low-cristobalite SiO<sub>2</sub> (101) facet carrying trimethylsilyloxy groups at 2.4/nm² and OH at 2.4/nm², C atom (in C4H8O; bonded to 2 H and 2 C; one of 2 alike) of reacted butanal (turned into C5H11O (with CH3 from the slab, on Si)), adsorbed at a surface density of 0.61 × 10¹⁴ per cm²; PBEsol ΔSCF on r2SCAN+rVV10 geometries (remark: not checked against measurements; one of several forms of this termination; other products may be lower); core-level C 1s binding-energy shift (relative to C bonded to 2 H and 2 C in gaseous butanal, 1.52 and 1.52 Å from its heavy neighbours): -1.24 eV